Calculated properties

- Cu3W on amorphous ZrO2: r2SCAN with HSE06 band edges (remark: a learned potential made the glass; doubtful) Φ_Bp 3.872 eV
- orthorhombic SrHfO3(010) on top of hexagonal WC(10-10): r2SCAN+rVV10 (remark: an idealized interface; this method failed its lab check) clamped-ion inverse interface capacitance -0.8 m²/F, frozen-ion interfacial contribution to the equivalent oxide thickness -0.3 Å
- orthorhombic Ca3GeO(100) on top of orthorhombic Ag2GeO3(001): r2SCAN+rVV10 W_sep 3.45 J m⁻², shortest nearest-neighbor distance across the interface 2.18 Å, potential step due to the interface dipole -3.45 eV
- Mg3Fe gate electrode on a-HfSiO4: r²SCAN (remark: a learned potential made the glass; this method failed a lab check: effective work function on HfO₂) eWF 3.618 eV
- Si0.03125Ge0.96875/Si0.25Ge0.75 on Si0.25Ge0.75(001): HSE06 + spin-orbit coupling conduction band offset E_c(second layer) − E_c(first layer) -0.037 eV, valence band offset E_v(first layer) − E_v(second layer) 0.223 eV, computed band gap E_g of the first layer 0.739 eV, computed band gap E_g of the second layer 0.925 eV
- junction between Si and Ge0.28125Si0.71875, (110) orientation, at the in-plane lattice constant of Si: HSE06 + spin-orbit coupling conduction band offset E_c(second layer) − E_c(first layer) 0.061 eV, valence band offset E_v(first layer) − E_v(second layer) -0.308 eV, computed band gap E_g of the first layer 1.123 eV, computed band gap E_g of the second layer 0.876 eV
- TiAl(101) on LiCl(110) (rock salt structure): r2SCAN+rVV10 interfacial separation 2.41 Å
- Zn0.4375Cd0.5625S/ZnSe on GaAs(001): HSE06 + spin-orbit coupling conduction band offset E_c(second layer) − E_c(first layer) 0.450 eV, valence band offset E_v(first layer) − E_v(second layer) -0.642 eV, computed band gap E_g of the first layer 2.510 eV, computed band gap E_g of the second layer 2.318 eV
- Sr(111)/GaN(11−20): r2SCAN+rVV10 (remark: this method failed its lab check) W_sep 1.77 J m⁻², adhesion energy W_ad (capped at twice the metal's surface energy) 0.86 J m⁻², contact angle θ 0 °
- RhO2 on AlGaN2(000-1): r2SCAN with HSE06 band edges (remark: this method failed its lab check) Φ_Bn 4.04 eV, Φ_Bp 0.14 eV
- cubic YAg(110) contact on cubic ZnSe(110): r2SCAN+rVV10 with HSE06 band edges (remark: this method failed a lab check: a barrier's change between two metals on one substrate) Φ_Bn 0.63 eV, Φ_Bp 1.72 eV
- Ag(001) on Mo2N(100) (anti-anatase structure): r2SCAN+rVV10 W_sep 2.29 J m⁻², adhesion energy W_ad (capped at twice the metal's surface energy) 2.29 J m⁻², contact angle θ 40 °, interfacial separation 2.29 Å
- Pbam Pb3O4(100) on Ia-3 Sc2O3(100): r2SCAN+rVV10 W_sep 1.44 J m⁻², shortest nearest-neighbor distance across the interface 2.07 Å, potential step due to the interface dipole 0.14 eV
- Pt(001) on Ni2B(101) (CuAl2 structure): r2SCAN+rVV10 W_sep 4.32 J m⁻², adhesion energy W_ad (capped at twice the metal's surface energy) 4.32 J m⁻², contact angle θ 43 °, interfacial separation 1.15 Å
- crystalline W3MoC4 gate electrode on a-ZrO2: r2SCAN with HSE06 band edges (remark: a learned potential made the glass; doubtful) Φ_Bp 3.816 eV
- Hf3W on amorphous HfSiO4: r2SCAN with HSE06 band edges (remark: a learned potential made the glass; doubtful) Φ_Bp 4.903 eV